First-principles data

r2SCAN and r2SCAN+rVV10 run on P2S7 in P21/c finished: static relative permittivity = 6.0